Simulation summary

- zircon-type BiVO₄, Al-on-vanadium substitution (Al_{V}), 1 in 6: MS2 (remark: doubtful: it includes the strain energy of another functional's geometry) energy of substitution 3.1 eV
- MoAl₁₂ (space group Im3̄), vanadium-on-Mo substitution, 1 in 4: vdW-DF2 (remark: doubtful: it includes the strain energy of another functional's geometry) energy of substitution 0.5 eV